Calculated properties

rev-vdW-DF2 gives the reaction Si2* → 2 Si* on Si-terminated tetragonal MoSi2(112) (remark: this method missed its lab check; the surface itself rearranges; the saddle has no imaginary mode on a rigid slab) an activation barrier relative to the adsorbed reactant of 0.22 eV. optB88-vdW//rev-vdW-DF2 predicts that the reaction Ta(N(CH3)2)4(NH2)* → Ta(N(CH3)2)4(NH)* + H* on N-terminated ε-TaN(10-11) (remark: the same calculation in rev-vdW-DF2 missed its lab check) has an activation barrier relative to the adsorbed reactant of 0.68 eV. optB88-vdW//rev-vdW-DF2 predicts that the dissociation of adsorbed CH3C to adsorbed CH3 and C on the Al termination of γ-TiAl(110) (remark: the same calculation in rev-vdW-DF2 missed its lab check) has an activation barrier relative to the adsorbed reactant of 1.30 eV. r2SCAN+rVV10//rev-vdW-DF2 gives the reaction SiCl3N(CH3)2* → N(CH3)2* + SiCl3* on Si/Ti-terminated C54-TiSi2(131) (axes a < b < c) (remark: the same calculation in rev-vdW-DF2 missed its lab check; only an estimate, as no saddle converged; further bonds break past the saddle) an activation barrier relative to the adsorbed reactant of 1.09 eV and an energy of the activated complex relative to the reactant in the gas phase of -0.18 eV. RPBE//rev-vdW-DF2 gives the reaction Ti(N(CH3)2)2(NH2)Cl2* → Ti(N(CH3)2)2(NH2)Cl* + Cl* on N/Ti-terminated TiN(100) an activation barrier relative to the adsorbed reactant of 0.48 eV. rev-vdW-DF2 predicts that the reaction CH3NC(CH3)NC* → CH3CNCH3* + CN* on Al/Ni-terminated NiAl(110) (remark: this method missed its lab check) has an activation barrier relative to the adsorbed reactant of 0.74 eV. rev-vdW-DF2 gives CH2C(C)CH2(ads) → CH2CC(ads) + CH2(ads) on Ru(10-11) (remark: this method missed its lab check) an activation barrier relative to the adsorbed reactant of 0.74 eV. rev-vdW-DF2 gives the reaction cyclo[CH(SiCl2)CHCHCHCH]* → (Cp)* + SiCl2* on Si-terminated CoSi2(111) (remark: this method missed its lab check) an activation barrier relative to the adsorbed reactant of 0.43 eV. rev-vdW-DF2 gives MoNI(ad) → MoN(ad) + I(ad) on β-Mo2N(001) (Mo/N-terminated) (remark: this method missed its lab check) an activation barrier relative to the adsorbed reactant of 0.22 eV. rev-vdW-DF2 predicts that CHNH(a) → CH(a) + NH(a), RhAl(110), Al/Rh termination (remark: this method missed its lab check) has an activation barrier relative to the adsorbed reactant of 1.41 eV. optB88-vdW//rev-vdW-DF2 predicts that the reaction SiIN(C(CH3)(NCH3))(CH3)* → SiN(C(CH3)(NCH3))(CH3)* + I* on Ni-terminated δ-Ni2Si(100) (axes b < a < c) (remark: the same calculation in rev-vdW-DF2 missed its lab check; an adsorbate has partly split) has an activation barrier relative to the adsorbed reactant of 0.04 eV. RPBE//rev-vdW-DF2 gives the decomposition of adsorbed cyclo[CH2CH2CH2CHCHCH] to adsorbed 1,3-cyclohexadiene and adsorbed H on Ir(211) (chd: 1,3-cyclohexadiene) an activation barrier relative to the adsorbed reactant of 0.54 eV. optB88-vdW//rev-vdW-DF2 predicts that the reaction SiHCH2CHCH2* → SiCH2CHCH2* + H* on Si-terminated NiSi2(111) (remark: the same calculation in rev-vdW-DF2 missed its lab check) has an activation barrier relative to the adsorbed reactant of 0.77 eV. r2SCAN+rVV10//rev-vdW-DF2 predicts that the reaction PO* → O* + P* on Co(0001) (remark: the same calculation in rev-vdW-DF2 missed its lab check) has an activation barrier relative to the adsorbed reactant of 0.45 eV. r2SCAN+rVV10//rev-vdW-DF2 gives W(CO)5(ads) → W(CO)4(ads) + CO(ads) on W(110) (remark: the same calculation in rev-vdW-DF2 missed its lab check) an activation barrier relative to the adsorbed reactant of 0.26 eV. r2SCAN+rVV10//rev-vdW-DF2 gives the reaction CHCHCHCHCH* → CHCHCCHCH* + H* on Si-terminated PtSi(011) (axes b < a < c) (remark: the same calculation in rev-vdW-DF2 missed its lab check) an activation barrier relative to the adsorbed reactant of 0.84 eV.